{"compound": "tetragonal ZnGeAs2(100) deposited on cubic ZnSe(100), fit 2", "method": "r2SCAN+rVV10 with HSE06 band edges", "remark": "not checked against measurements", "valence band offset of the film with respect to the substrate [eV]": 1.33, "conduction band offset of the film with respect to the substrate [eV]": 0.01}
{"compound": "cubic AlAs(110) deposited on tetragonal ZnSnP2(110)", "method": "r2SCAN+rVV10", "remark": "not checked against measurements", "valence band offset of the film with respect to the substrate [eV]": -0.22, "conduction band offset of the film with respect to the substrate [eV]": 0.16}
{"compound": "P63mc ZnS(0001)A [4H polytype] on P-3m1 CaI2(0001)", "method": "r2SCAN+rVV10 with HSE06 band edges", "valence band offset of the film with respect to the substrate [eV]": -0.30, "conduction band offset of the film with respect to the substrate [eV]": -1.14}
{"compound": "Fm-3m LiBr(100) on P4/nmm BiOF(001)", "method": "r2SCAN+rVV10 with HSE06 band edges", "valence band offset of the film with respect to the substrate [eV]": 1.40}
{"compound": "Fd-3m Bi2Sn2O7(110) on F-43m ZnTe(110)", "method": "r2SCAN+rVV10 with HSE06 band edges", "valence band offset of the film with respect to the substrate [eV]": -1.90}
{"compound": "rhombohedral BaTiO3(11-20) deposited on orthorhombic SrSnO3(001)", "method": "r2SCAN+rVV10 with HSE06 band edges", "valence band offset of the film with respect to the substrate [eV]": 0.05, "conduction band offset of the film with respect to the substrate [eV]": 0.15}
{"compound": "I-42d CuGaTe2(110) on I-42d CuAlTe2(110)", "method": "r2SCAN+rVV10 with dielectric-dependent hybrid r2SCAN band edges", "valence band offset of the film with respect to the substrate [eV]": 0.35}
{"compound": "rhombohedral KPrTe2(10-14) deposited on tetragonal Ga2AsP(100) [zincblende (110)]", "method": "r2SCAN+rVV10 with HSE06 band edges", "remark": "4f levels left out", "valence band offset of the film with respect to the substrate [eV]": -0.05, "conduction band offset of the film with respect to the substrate [eV]": -0.21}
{"compound": "C2/m ZnV2O6(001) on Cmcm Al2TiO5(010)", "method": "r2SCAN+rVV10 with HSE06 band edges", "valence band offset of the film with respect to the substrate [eV]": 1.66, "conduction band offset of the film with respect to the substrate [eV]": 0.53}
{"compound": "Pbam PbZrO3(001) on P-4m2 AlInP2(100) [zincblende (110)]", "method": "r2SCAN+rVV10 with HSE06 band edges", "valence band offset of the film with respect to the substrate [eV]": -2.21, "conduction band offset of the film with respect to the substrate [eV]": -0.86}
{"compound": "cubic Ag3PO4(110) deposited on orthorhombic LaYO3(100)", "method": "r2SCAN+rVV10 with HSE06 band edges", "valence band offset of the film with respect to the substrate [eV]": -0.37, "conduction band offset of the film with respect to the substrate [eV]": -4.95}
{"compound": "chalcopyrite CuInTe2(001) deposited on γ-AgI(100), fit 2", "method": "r2SCAN+rVV10 with dielectric-dependent hybrid r2SCAN band edges", "remark": "not checked against measurements", "valence band offset of the film with respect to the substrate [eV]": 1.04, "conduction band offset of the film with respect to the substrate [eV]": -1.15}
{"compound": "I-42d CdSnAs2(110) on P-4m2 InGaSb2(112) [zincblende (110)], fit 2", "method": "HSE", "remark": "not checked against measurements", "valence band offset of the film with respect to the substrate [eV]": -0.60, "conduction band offset of the film with respect to the substrate [eV]": -0.52}
{"compound": "rhombohedral BaTiF6(01-12) deposited on cubic CdSe(110)", "method": "r2SCAN+rVV10 with HSE06 band edges", "valence band offset of the film with respect to the substrate [eV]": -4.42, "conduction band offset of the film with respect to the substrate [eV]": 0.83}
{"compound": "orthorhombic BaZnOS(001) deposited on wurtz-stannite Cu2CdSiSe4(010)", "method": "r2SCAN+rVV10 with HSE06 band edges", "valence band offset of the film with respect to the substrate [eV]": 0.09, "conduction band offset of the film with respect to the substrate [eV]": 1.90}
{"compound": "rock-salt KI(100) deposited on orthorhombic GeAsSe(001)", "method": "r2SCAN+rVV10 with HSE06 band edges", "valence band offset of the film with respect to the substrate [eV]": -0.07, "conduction band offset of the film with respect to the substrate [eV]": 2.37}
{"compound": "orthorhombic KO(110) deposited on orthorhombic AgCuS(010)", "method": "r2SCAN+rVV10 with HSE06 band edges", "valence band offset of the film with respect to the substrate [eV]": -0.31, "conduction band offset of the film with respect to the substrate [eV]": 2.80}
{"compound": "cubic CdS(110) deposited on hexagonal K3Sb(0001)", "method": "r2SCAN+rVV10 with HSE06 band edges", "valence band offset of the film with respect to the substrate [eV]": -2.08, "conduction band offset of the film with respect to the substrate [eV]": -0.84}
{"compound": "monoclinic Y2SiO5(11-1) deposited on hexagonal LaBr3(10-10)", "method": "r2SCAN+rVV10 with HSE06 band edges", "valence band offset of the film with respect to the substrate [eV]": -0.57, "conduction band offset of the film with respect to the substrate [eV]": 1.59}
{"compound": "hexagonal ZnS(10-10) [4H polytype] deposited on tetragonal BaSrTi2O6(110) [perovskite (100)]", "method": "r2SCAN+rVV10 with HSE06 band edges", "valence band offset of the film with respect to the substrate [eV]": -0.43, "conduction band offset of the film with respect to the substrate [eV]": -0.29}
{"compound": "SiO2(110) (I-42d) deposited on tetragonal Sr2TiO4(110)", "method": "r2SCAN+rVV10 with HSE06 band edges", "valence band offset of the film with respect to the substrate [eV]": -2.18, "conduction band offset of the film with respect to the substrate [eV]": 2.11}
{"compound": "orthorhombic KAs(001) deposited on tetragonal Ba3In2O6(001)", "method": "r2SCAN+rVV10 with HSE06 band edges", "valence band offset of the film with respect to the substrate [eV]": 2.13, "conduction band offset of the film with respect to the substrate [eV]": 1.36}
{"compound": "stannite Cu2CdGeTe4(001) deposited on cubic K2O(110)", "method": "r2SCAN+rVV10 with HSE06 band edges", "valence band offset of the film with respect to the substrate [eV]": 0.94, "conduction band offset of the film with respect to the substrate [eV]": -1.75}
{"compound": "rock-salt MgO(100) deposited on tetragonal SnO2(110)", "method": "r2SCAN+rVV10 with HSE06 band edges", "valence band offset of the film with respect to the substrate [eV]": 0.92, "conduction band offset of the film with respect to the substrate [eV]": 4.76}